With DFT-r2SCAN, we obtain for a Ga atom (bonded to 4 O at 1.82 to 1.90 Å) (the lower in coupling of 2 such) in amorphous InGaZnO4 (cooled at 270 K/ps) (defect-free, quenched sample 6) (remark: such values missed their lab check; a learned potential made the glass) a ⁷¹Ga quadrupolar coupling constant C_Q of -19.2 MHz and an asymmetry parameter of the nuclear quadrupole interaction of 0.46.